Calculated properties

Ru(0001) slab with H adatoms in threefold fcc sites at full monolayer coverage, C atom (bonded to 2 H and 2 C; one of 2 alike) of intact adsorbed BuNH2, areal coverage of 0.99 per square nanometer / RPBE ΔSCF on r²SCAN+rVV10 geometries (remark: not checked against measurements; the hole is probably overscreened in this small cell) / core-level C 1s binding-energy shift (relative to C bonded to 2 H and 2 C in gaseous BuNH2, 1.52 and 1.53 Å from its heavy neighbours, after adding the adsorbate-free surface's work function) -0.63 eV
fluorinated monoclinic HfO2(-111), with 18.3 F per nm², C atom (bonded to 2 C and N) of intact adsorbed aniline, coverage 0.76 per nm² / HSE06 ΔSCF on r²SCAN+rVV10 geometries (remark: not checked against measurements; the surface is metastable, as it has a lower form; a bond of the surface opens) / C 1s binding energy minus that of C attached to N and 2 C in gas-phase C₆H₅NH₂ 0.84 eV
SiO₂ (amorphous, Si-CH₃ coverage 4.1 nm⁻²), C atom (in a molecule with no bond to the surface; bonded to 3 H and S) of intact adsorbed MeSO3H, areal coverage of 0.69 per square nanometer / PBEsol ΔSCF on r²SCAN+rVV10 geometries (remark: not checked against measurements; one small patch, and a learned potential made the glass) / ΔE_B(C 1s) relative to gas-phase MeSO3H (C bound to 3 H and S) -2.01 eV
0.5 ML O(3-fold hollow)/Mo(110)-(2×1), C atom (bonded to 2 H and 2 C; one of 2 alike) of intact adsorbed butanal, areal coverage of 0.89 per square nanometer / RPBE ΔSCF on r²SCAN+rVV10 geometries (remark: not checked against measurements) / core-level C 1s binding-energy shift (relative to C bonded to 2 H and 2 C in gaseous butanal, 1.52 and 1.52 Å from its heavy neighbours, after adding the adsorbate-free surface's work function) -1.48 eV
alpha-Al₂O₃ [#167], C_{Al}–C_{O} center, charge -1, atom: C with 1 C at 1.32 Å and 3 Al at 1.94 to 2.08 Å, part of the defect / PBEsol ΔSCF on r²SCAN geometries (remark: such values missed their lab check; less sure, as charge may have moved towards the hole) / C 1s binding energy minus that of carbon substituting for aluminum in charge state +1 -9.91 eV
adsorbate-free Ir(111), C atom (bonded to 3 H and C; C-C 1.52 Å; 2.9 Å above the adsorbate-free surface's top heavy atom) of intact adsorbed AlEt3, areal coverage of 0.98 per square nanometer / PBEsol ΔSCF on r²SCAN+rVV10 geometries (remark: not checked against measurements; partly dissociated, with a bond stretched by over 18%) / core-level C 1s binding-energy shift (relative to C bonded to 3 H and C in gaseous AlEt3, after adding the adsorbate-free surface's work function) -0.71 eV
(0001) surface of β-Si₃N₄ with NH₂ and NH coverages of 6.0 and 6.0 nm⁻², C atom (in C8H10O2Ru; bonded to 2 H, C and Ru; one of 2 alike) of the adsorbed product of the step Ru(dmbd)(CO)3 → Ru(dmbd)(CO)2* + CO (dmbd = 2,3-dimethylbutadiene), areal coverage of 0.67 per square nanometer / r²SCAN ΔSCF on r²SCAN+rVV10 geometries (remark: not checked against measurements; the product may have lower forms) / core-level C 1s binding-energy shift (relative to C bonded to 2 H, C and Ru in gaseous Ru(dmbd)(CO)3) -2.07 eV / initial-state part of the C 1s shift (relative to C bonded to 2 H, C and Ru in gaseous Ru(dmbd)(CO)3) -1.20 eV / final-state (screening) part of the C 1s shift (relative to C bonded to 2 H, C and Ru in gaseous Ru(dmbd)(CO)3) -0.87 eV
chlorine-passivated Si(100)-2×1 surface with a single Cl on every dimer atom, C atom (in C2H5; bonded to 3 H and C) of reacted AlEt3 (split into C4H10AlCl (with Cl from the slab, with no bond to the surface) and C2H5 (on Si)), areal coverage of 0.85 per square nanometer / HSE06 ΔSCF on r²SCAN+rVV10 geometries (remark: not checked against measurements; other products may be lower) / C 1s chemical shift ΔE_b against C with 3 H and one C as neighbours in a free triethylaluminium (TEAl) molecule -0.82 eV